Ca2FeSbO6 (space group P21/c), neutral He interstitial, 40-atom cell; DD-RSH-CAM (remark: not the ground state); theoretical largest eigenvalue gap in the neighborhood of the Fermi level: 5.528 eV; theoretical energy of the lowest unoccupied state relative to the highest occupied state: 5.528 eV; net spin magnetic moment per cell: 20 μ_B; largest single-site spin moment (m_max): 4.396 μ_B
Ni₅Mn (space group Cmmm); MACE-MPA-0 (machine-learned potential); bulk elastic modulus: 184 GPa
ordered Hf₀.₈Zr₀.₂Co (space group P4/mmm); HSE06 (remark: doubtful); magnetic moment: 0.49 μ_B/atom
(001)-oriented NiInO₃ surface (space group Pnma), 10.2 Å thick film; r2SCAN+rVV10; workfunction: 6.06 eV
TiTa2Si4Ge2 (space group P1); PBEsol; ΔE_f: -0.53 eV per atom
PtSnZr₂Se₈ (space group P3m1), neutral vacancy on the Se sublattice (site 8 of 8), 36-atom supercell, referenced to the pure elements; r2SCAN+D3(BJ); defect formation enthalpy ΔH_f: 2.29 eV
ordered Mg₀.₇₅Zn₀.₂₅O (space group C2/c), Na incorporated on the Mg sublattice (site 2 of 2), 1 out of 12; r2SCAN+D3(BJ)-ATM (remark: doubtful: it includes the strain energy of another functional's geometry); substitutional energy: 4.34 eV
In₂Au₃Pd₄ (space group C2/m); MACE-MPA-0 (machine-learned potential); ΔE_f: -0.36 eV per atom